Calculated properties

Task: estimate the DFT (r2SCAN) result for an O atom (bonded to 1 In and 3 Zn at 1.97 to 2.15 Å) (the higher in coupling of 2 such) in amorphous InGaZnO4 (cooled at 270 K/ps) (defect-free, quenched sample 1) (remark: such values missed their lab check; a learned potential made the glass; the sign means little, as η is near 1).
Answer: quadrupole coupling C_Q of ¹⁷O 1.87 MHz and field-gradient asymmetry η 1